DFT results

crystal, symmetry, theory, directionally averaged hole effective mass (harmonic mean) [m0]
BiTlSe3, R3m, r2SCAN+rVV10, 0.428